| crystal | symmetry | case | theory | result |
|---|---|---|---|---|
| tetragonal Al₃Fe₂Pt | No. 123 | uniaxial strain ε = -1% along [100] | SOGGA | magnetic moment per atom 0.09 μ_B/atom |
| trigonal MgRh₂Sn₂Y | No. 164 | using the MgYRh₂Ge₂ cell parameters | LDA | mean density of states in a window of roughly ±0.2 eV centred on E_F 0.408 states/eV per atom |